DFT results

[DFT-PBE] half-Heusler NiMnSb (110) in F4̄3m, t_film = 10.4 Å: avg. NN distance r_NN = 2.507 Å, z_max − z_min of the slab's atomic positions = 8.586 Å, minimum distance between any two atoms = 2.402 Å
[PW91] CsAlO₂ (cesium aluminate) in Fd3̄m, neutral Al self-interstitial, relative to the pure elements, supercell of 32 atoms (remark: doubtful: it includes the strain energy of another functional's geometry): formation enthalpy = 5.9 eV
[DFT-PBEsol] InAl2N2As in P3m1, (11-20) surface, 8.7 Å film: WF = 4.4 eV
[DFT-PBEsol] ordered W₀.₅Mo₀.₅N (112̄0) in P3m1, t_film = 7.3 Å: average DOS within approximately ±0.2 eV of the Fermi level = 0.461 states/eV per atom
[DFT (LDA)] ZrSnSe₄ in P2/m, Bi substituting for Sn, 1 of 4 replaced (remark: doubtful: it includes the strain energy of another functional's geometry): substitution energy E_sub = 0.3 eV
[rev-vdW-DF2] r-boron nitride, nanosheet, 2 monolayers (remark: doubtful): electron affinity = 1.5 eV [measured: BN (cubic, F-43m): electron affinity = -0.3 eV]
[revTPSS] ScTaO₄ (scandium tantalate) in P1̄, (010) surface, t_film = 15.3 Å (remark: doubtful: it includes the strain energy of another functional's geometry): surface energy γ = 1.9 J/m²
[DFT-r2SCAN] NiCu in C2/m: net magnetic moment μ = 0.2 μ_B/atom
[DFT-PBEsol] NiPt (100) in C2/m, t_film = 13.1 Å (remark: doubtful: it includes the strain energy of another functional's geometry): surface energy γ = 2.3 J/m²
[HSEsol] Ca₃In₂As₄ in Pnnm, neutral As vacancy (7-fold site), supercell of 36 atoms (remark: doubtful): total magnetic moment per cell = 0.000 μB, largest local magnetic moment (spin contribution) = 0.000 μB
[HSE06@PBE] α-gallium oxide (0001), t_film = 6.8 Å: calculated minimum direct band gap = 4.545 eV [measured: bulk Ga2O3 (α (corundum), R-3c): smallest direct gap = 5.3 eV]
[SevenNet-0 (machine-learned potential)] BaZnF4 in Cmc21, (010) surface, 7.3 Å film: surface energy γ = 0.3 J/m²
[DFT-PBE] Au₃In (100) in Pmmn, t_film = 4.7 Å: WF = 4.6 eV
[mBJ] Al2AsPO8 in I-4: calculated bandgap energy = 7.3 eV
[DFT-r2SCAN] Y₂BiO₂ in I4/mmm, neutral O vacancy, relative to the pure elements, supercell of 25 atoms: formation enthalpy = 6.6 eV
[DFT-PBEsol] ordered Sc₀.₇₅Al₀.₂₅N in Pm3̄m, neutral N vacancy (next to 6 Sc), relative to the pure elements, supercell of 32 atoms: formation enthalpy = 4.0 eV